DFT-r2SCAN gives an O atom (bonded to 1 In and 2 Ga; to 2 In and 2 Ga without the defect; 3.73 Å from the defect) at an O vacancy holding one H (charge -1; as H on metal; the missing O was bonded to 1 In and 2 Ga; nearest metals In at 1.9 Å, Ga at 2.0 Å, Ga at 2.8 Å, Ga at 3.5 Å and Ga at 3.6 Å) in amorphous In-Ga-O with In:Ga = 1:5 (remark: not checked against measurements; a learned potential made the glass; it may ionize in a larger cell; metals trap two of the electrons, and in HSE06 such forms are almost never as stable as charge +1; without the cell's charged background, about 0.2 eV higher per unit of positive charge; with the core hole its sign may differ) an initial-state O 1s binding-energy shift (relative to its element's mean in the defect-free film) of -0.82 eV and an initial-state O 1s binding-energy shift (relative to the same atom without the defect) of -0.69 eV. r2SCAN+rVV10//rev-vdW-DF2 gives the reaction Al(N(CH3)2)2(Cp)* → Al(N(CH3)2)(Cp)* + N(CH3)2* on Al-terminated RuAl(100) (remark: the same calculation in rev-vdW-DF2 missed its lab check; an adsorbate's ring lies on the surface, and has nearly left its metal) an activation barrier from the adsorbed reactant of 0.96 eV. transition-state theory on HSE06//r2SCAN+rVV10 with r2SCAN+rVV10's prefactor predicts that the Bi adatom on single-layer 1T-PtSe2 (remark: the same calculation in r2SCAN+rVV10 missed its lab check on barriers; only a scale, as the barrier is under 3 kT) has a rate per path of hopping in the easiest direction (400 °C) of 1.9e+11 s⁻¹. ωB97M-V//ωB97X-D3(BJ) predicts that the gas-phase dissociation SePh2⁺ → SePh⁺ + Ph (remark: not checked against measurements) has a dissociation energy at 0 K of 3.73 eV. LAK with a full core hole on r2SCAN geometries predicts that an O atom (neighbours Zn at 2.01 Å (which has 4 O), Ga at 2.02 Å (3 O), In at 2.21 Å (5 O), In at 2.21 Å (4 O); 2.51 Å from the defect) at an O vacancy (charge 0; the missing O was bonded to 2 In and 1 Ga; nearest metals Ga at 1.4 Å, In at 1.7 Å, In at 2.3 Å, Ga at 3.3 Å and Zn at 3.8 Å) in InGaZnO4 (amorphous, low density, 4.75 g/cm³) (remark: such values missed their lab check; a learned potential made the glass) has a shift of the onset of the O K-edge absorption (relative to the same atom without the defect) of -0.78 eV and a shift of the centroid of the O K-edge absorption (relative to the same atom without the defect) of -0.31 eV. DFT-r2SCAN gives an O atom (bonded to 2 In and 1 Ga; 3.34 Å from the defect) at an O vacancy holding one H (charge -1; as H on metal; the missing O was bonded to 1 In and 2 Zn; nearest metals Zn at 1.8 Å, In at 1.9 Å, Zn at 1.9 Å, In at 3.1 Å and Ga at 3.5 Å) in In-Ga-Zn oxide (amorphous, 3:1:2 metal atomic ratio) (remark: such values missed their lab check; a learned potential made the glass; it may ionize in a larger cell; metals trap two of the electrons, and in HSE06 such forms are almost never as stable as charge +1) a quadrupole coupling C_Q of ¹⁷O of 4.55 MHz and a field-gradient asymmetry η of 0.24. PBE0-D3(BJ)/SMD//B3LYP-D4 predicts that the cleavage of the Ta–O bond by aqueous HF2⁻ in the TaO(OH)2-OTaO(OH)2 cluster model of Ta2O5 (pathway with the entering group first bound to the metal, at 1 M etchant with 4 more explicit waters) (remark: this method missed its lab check; the change with temperature is unreliable; the metal has fewer neighbors than in many solids, so may react far more easily than its film; the metal may hold too few waters; ωB97M-V's barriers on metals are below measured ones; forms with a further bridge, which can be much lower, were left out) has a log10 of the Eyring rate per bond in s⁻¹ (80 °C, 1 mol/L of etchant) of 5.1. transition-state theory on RPBE//r2SCAN+rVV10 gives the etch step H2O2(g) → H2O (near the surface, with no covalent bond to it) + O (on the site's own Si and its neighbour Si), with the surface's Si-Si (the named bond) parted (the first reaction of H2O2 near the Si-Si chain bond of (*Si)(*SiH)Si(OH)2; once the site has reacted with 1 H2O) on Si(110), with one H on each top Si atom (1.25 nm² cell) (remark: r2SCAN+rVV10 missed its lab check on barriers; another bond may react more easily) a log10 of the rate of crossing the barrier in s⁻¹ (from the gas at 1 Torr, per free site, 25 °C) of -9.2, a log10 of the rate of crossing the barrier in s⁻¹ (from the gas at 1 Torr, per free site, 250 °C) of -4.6, a log10 of the rate of crossing the barrier in s⁻¹ (from the gas at 1 Torr, per free site, 600 °C) of -1.9 and a log10 of the rate constant of crossing the barrier in s⁻¹ (from the adsorbed state, 25 °C) of -0.1.